Simulation summary

DFT-r2SCAN gives a platinum substitutional on copper in Au3Cu2 [No. 139] (sublattice concentration 1/10) an average DOS within approximately ±0.4 eV of the Fermi level of 0.270 states/eV per atom. DFT-PBEsol gives Fe4Ni [No. 166] (remark: doubtful) a formation enthalpy of 0.05 eV atom⁻¹. r2SCAN+SOC predicts that neutral zirconium on the hafnium site in HfZr2TaN4 [No. 187] (cell size N_atoms = 32) has an average DOS within approximately ±0.4 eV of the Fermi level of 0.316 states/eV per atom. r2SCAN+rVV10 predicts that neutral gallium on the nickel site (site 2 of 5) in CrNi14Ga [No. 123] (relative to the pure elements, supercell of 32 atoms) has a formation enthalpy of -1.23 eV.